{"compound": "ordered Cd0.4Hg0.6Te", "space_group": "Cm", "system": "neutral cadmium antisite on the mercury site (site 2 of 2), relative to the pure elements, supercell of 30 atoms", "method": "rev-vdW-DF2", "E_form [eV]": -0.63}
{"compound": "rock-salt MgSe", "space_group": "Fm-3m", "system": "Re substituting for Mg, 1 in 16", "method": "mTASK", "remark": "doubtful", "calculated largest gap near EF [eV]": 1.492, "expt.": "undoped MgSe (zinc blende, F-43m): band gap = 4.05 eV (300 K)"}
{"compound": "CrIr2Rh", "space_group": "Ama2", "system": "Ru substituting for Rh, 1 in 8", "method": "r2SCAN", "remark": "doubtful", "average DOS within approximately ±0.4 eV of the Fermi level [states/eV per atom]": 0.871, "near-EF spin polarization [%]": 28.73, "M_tot per cell [μ_B]": 9.378, "highest spin moment of any atom [μ_B]": 2.392}
{"compound": "Zn6Mg2S7Se", "space_group": "P3m1", "system": "indium dopant on a zinc site (site 3 of 6), 1-in-18 replacement", "method": "optPBE-vdW", "remark": "doubtful: the moment doesn't fit the electron count, so bands are partly filled on this k-mesh", "calculated largest gap near EF [eV]": 1.411, "calculated HOMO-LUMO gap [eV]": 0.000}
{"compound": "InPd14Sb", "space_group": "P4/mmm", "method": "PBEsol", "average DOS within approximately ±0.4 eV of the Fermi level [states/eV per atom]": 1.103}
{"compound": "AlGa3Cu4O8", "space_group": "P2/m", "system": "neutral vacant gallium site (site 1 of 3), 32-atom host supercell", "method": "TM", "M_tot per cell [μ_B]": 3, "highest spin moment of any atom [μ_B]": 0.217}
{"compound": "AuV", "space_group": "P4/nmm", "system": "neutral carbon in an interstitial position, 32-atom host supercell", "method": "PBEsol", "average DOS within approximately ±0.4 eV of the Fermi level [states/eV per atom]": 1.045, "near-EF spin polarization [%]": 1.50, "M_tot per cell [μ_B]": 2.678, "highest spin moment of any atom [μ_B]": 0.255}
{"compound": "Ti6TeSe", "space_group": "Pm-3", "method": "r2SCAN", "mean atomic volume [Å3/atom]": 16.6}
{"compound": "BiLaBa", "space_group": "I4/mmm", "system": "neutral vacant lanthanum site, relative to the pure elements, supercell of 30 atoms", "method": "PET-MAD-S 1.6 (machine-learned potential)", "E_form [eV]": 0.69}
{"compound": "PtIrLaSi2", "space_group": "P4/nmm", "system": "(100) facet, 6.3 Å thick film", "method": "HSE06", "calculated bandgap energy [eV]": 0.00}
{"compound": "PtMn2Ge", "space_group": "P4/mmm", "system": "zinc dopant on a germanium site, 1-in-8 replacement", "method": "r2SCAN+rVV10", "remark": "doubtful: it includes the strain energy of another functional's geometry", "substitution energy E_sub [eV]": -0.25}
{"compound": "GaB3N3P", "space_group": "P3m1", "system": "(11-20) facet, 4.3 Å thick film", "method": "PBEsol", "surface formation energy [J/m^2]": 0.84}